DFT results

rubidium manganese chloride Rb3MnCl5 (No. 140) by r2SCAN + spin-orbit coupling → magneto-crystalline anisotropy energy E_MCA -0.0017 meV per magnetic atom
CuP2S6V (No. 1) by r2SCAN + spin-orbit coupling → MAE density 0.011 MJ/m³, magneto-crystalline anisotropy energy E_MCA 0.014 meV per magnetic atom